Calculated properties

Bi2InS4I (space group C2/m, no. 12) by r2SCAN meta-GGA → conduction-band effective mass 0.38 m_0
GaB2N3 (space group Amm2, no. 38) by r²SCAN+rVV10 → conduction-band effective mass 0.56 m_0
Mg2CdHf3N6 (space group P31m, no. 157) by HSE06 hybrid DFT → conduction-band effective mass 0.73 m_0
NaLiTiTeO6 (space group R3) by DFT (PBEsol) (remark: doubtful) → conduction-band effective mass 0.87 m_0
LaAg3Sb2 (space group P-3m1) by HISS (remark: doubtful: the gap is so narrow that the bands may be inverted) → conduction-band effective mass 0.11 m_0
Ga4AlN3P2 (space group C2, no. 5) by HISS → conduction-band effective mass 0.35 m_0
RbNa5As2 (space group Immm, no. 71) by TASK → conduction-band effective mass 0.24 m_0
HgPb2Br4 (space group C2/m) by DFT (PBEsol) → conduction-band effective mass 0.20 m_0
SnSi3As4S4 (space group P1, no. 1) by r²SCAN+D3(BJ) → conduction-band effective mass 0.49 m_0
K2Li2TiS4 (space group P1, no. 1) by r2SCAN meta-GGA (remark: doubtful) → conduction-band effective mass 6.74 m_0
HgPo (space group P3_121, no. 152) by TASK → conduction-band effective mass 0.95 m_0
In2S3 (space group Pbam, no. 55), nanosheet, number of layers: 1 by HISS (remark: doubtful) → conduction-band effective mass 0.56 m_0
LuAlO3 (space group Pm-3m, no. 221) by HSE06 hybrid DFT → conduction-band effective mass 0.44 m_0
Al5P2As2Sb (space group R3m, no. 160) by r2SCAN meta-GGA → conduction-band effective mass 0.33 m_0
Ac4Cd4AsP3O4 (space group I4mm, no. 107) by r2SCAN meta-GGA → conduction-band effective mass 0.28 m_0
C3NH5Br (space group P-1) by HSE06+D3 → conduction-band effective mass 2.53 m_0
In7GaSe5S3 (space group Pm, no. 6), nanosheet, number of layers: 2 by PBEsol+D3(BJ) → conduction-band effective mass 0.17 m_0
Mg2MnCl6 (space group C2/m, no. 12) by rVV10 (remark: doubtful) → conduction-band effective mass 2.22 m_0
SrPbTi6O14 (space group Pm, no. 6) by DFT (PBEsol) → conduction-band effective mass 1.85 m_0
AlGaSe2 (space group Cm, no. 8) by r²SCAN+D3(BJ) (remark: doubtful) → conduction-band effective mass 0.44 m_0
W2Mo3S2Se8 (space group Cm, no. 8), nanosheet, number of layers: 1 by HSE06+D3(BJ) → conduction-band effective mass 0.41 m_0
Pt2TeSCl4 (space group P1) by vdW-DF2 (remark: doubtful) → conduction-band effective mass 1.12 m_0
ZrBrCl (space group P2_1/m, no. 11), nanosheet, number of layers: 1 by r²SCAN+D3(BJ) (remark: doubtful) → conduction-band effective mass 0.60 m_0
HfSn3S5Se3 (space group Pm, no. 6) by rVV10 (remark: doubtful: the gap is so narrow that the bands may be inverted) → conduction-band effective mass 0.47 m_0